We ran HSE06 on Cu2Ga2TeSe3 [C2, No. 5] and found that its calculated direct band gap is 1.29 eV and its calculated electronic band gap E_g with SOC included is 1.18 eV.
We ran r2SCAN on ordered Hf0.5Ti0.5N [P4/mmm, No. 123] and found that its V/N is 10.7 Å³/atom.
When titanium niobium arsenide (Ti3NbAs2) [I4mm, No. 107] is calculated with r2SCAN, the theoretical density is 6.64 g/cm³, the decomposition energy (negative if stable) is 41 meV per atom, the energy of cohesion is 5.20 eV atom⁻¹ and the density of states at the Fermi level is 0.57 per eV per atom.
We ran r2SCAN on hafnium cobalt phosphide (HfCoP) [Pnma, No. 62] and found that its elongation of the equilibrium crystal shape is 1.01, its Wulff shape flatness is 1.06, its largest {hkl} Wulff area fraction is 34 %, its average surface energy γ_avg of the Wulff particle is 2.157 J/m^2, its formation energy ΔE_f for a 5 nm crystallite is -0.868 eV atom⁻¹ and its Wulff shape sphericity Ψ is 0.94.
We ran HSE06 on Ba2Lu2O5 [Ima2] and found that its calculated direct band gap is 3.80 eV and its calculated electronic band gap E_g with SOC included is 3.75 eV.
When barium chromium sulfide (Ba3Cr2S6) [R-3c, No. 167] is calculated with HSE06, the site magnetic moment (max.) is 2.89 μ_B, the spontaneous magnetization is 0.00 T and the energy of the lowest non-ferromagnetic order relative to the ferromagnetic state is -14 meV per magnetic atom.
We ran r²SCAN+U+rVV10 on vanadium(III) bromide [P-1, No. 2] and found that its sliding energy barrier is 1.07 meV Å⁻² and its interlayer sliding barrier (at the harder gap if there are two) is 1.07 meV Å⁻².
When the (100) surface of Nb [Im-3m] is calculated with r²SCAN+rVV10, the workfunction is 3.66 eV. In the lab, it shows a work function of 3.95 eV (bcc, single crystal, (100) face, thermionic emission).
When CdIn4P4Se [R3m] is calculated with G0W0 with the Wannier-Mott model (from r²SCAN) (remark: with the binding by the Wannier-Mott model), the calculated optical bandgap at the G0W0/BSE level is 1.29 eV and the energy of the lowest-lying direct excitonic state at the G₀W₀+BSE level is 1.29 eV.
When sodium copper oxide (Na2Cu3O6) [C2/m, No. 12] is calculated with r2SCAN, the V/N is 11.7 Å³/atom.
We ran r2SCAN on Hf13Ti26C26N [P-3, No. 147] (NM calculation) and found that its theoretical density is 7.59 g/cm³, its energy of cohesion is 7.07 eV atom⁻¹ and its density of states at the Fermi level is 0.55 per eV per atom.
When calcium lanthanum oxide (CaLa2O2) [I4/mmm, No. 139] is calculated with r2SCAN, the shear elastic modulus is 19 GPa and the E is 48 GPa.
When silver copper iodide (AgCuI2) [I-42d, No. 122] is calculated with r2SCAN, the ΔH_f is -0.25 eV atom⁻¹.
We ran PBEsol on niobium germanide (NbGe) [P213, No. 198] and found that its V/N is 16.6 Å³/atom.
We ran r²SCANh on PbSn15S32 [R-3m] and found that its calculated bandgap is 1.63 eV.
When cadmium beryllium telluride (Cd4BeTe5) [R3m, No. 160] is calculated with r2SCAN, the bulk modulus B is 42 GPa.
We ran HSE06 on zinc hafnium oxide (ZnHfO3) [R-3c, No. 167] and found that its calculated bandgap is 5.25 eV.
We ran r2SCAN on MgCu4In intermetallic [F-43m, No. 216] and found that its magnetic moment per atom is 0.00 μ_B/atom.
When Mg7GeSb8F40 [P1, No. 1] is calculated with r2SCAN, the V/N is 14.1 Å³/atom.
We ran PBEsol on Cr3Si-type Mo3Sn (2 1 1) and found that its workfunction is 4.37 eV.
We ran HSE06 on PbAl2S4 [Cccm] and found that its calculated direct band gap is 3.48 eV and its calculated electronic band gap E_g with SOC included is 2.88 eV.
When antiperovskite Sc3AlN is calculated with r2SCAN, the theoretical density is 3.42 g/cm³, the decomposition energy (negative if stable) is -81 meV per atom, the energy of cohesion is 5.29 eV atom⁻¹ and the density of states at the Fermi level is 0.48 per eV per atom.
When the (3 3 1) face of Mg2CuZn intermetallic [Fm-3m, No. 225] is calculated with r2SCAN (remark: on (331), C next to Mg and Zn, H to Cu), the final-state energy for CH4 dissociation onto adjacent sites (r2SCAN) is 0.16 eV.
We ran r²SCAN+rVV10 on copper gallium aluminum telluride (Cu2GaAlTe4) [C2, No. 5] and found that its V/N is 27.0 Å³/atom.